Calculated properties

crystal	space group	system	method	length of the most stretched Zn–Te bond at 17.5% shear strain [Å]	length of the most stretched Zn–Te bond at 21% shear strain [Å]	length of the most stretched Zn–Te bond at 24.5% shear strain [Å]	length of the most stretched Zn–Te bond at 28% shear strain [Å]	length of the most stretched Zn–Te bond at 31.5% shear strain [Å]	length of the most stretched Zn–Te bond at 33.2% shear strain [Å]
cubic ZnTe	#216	under (111)[-1-12] shear, all other stress components relaxed	r2SCAN	2.694	2.718	2.753	2.799	2.876	2.927